Computed values

compound & symmetry & method & remark & mixing enthalpy (reference states: Ge and Si, both in space group Fd$\bar{3}$m) [meV per atom] \\
\hline
ordered Si$_{0.75}$Ge$_{0.25}$ & P$\bar{4}$m2 & LDA & - & 11.73 \\
ordered Si$_{0.25}$Ge$_{0.75}$ & P$\bar{4}$m2 & PBEsol & doubtful & 14.86 \\